Calculated properties

Calculations on FGe4H5Pd2Rh2Sr5 (I-4m2) with r²SCAN yield an intermediate-to-minimum plasma frequency ratio of 9.8.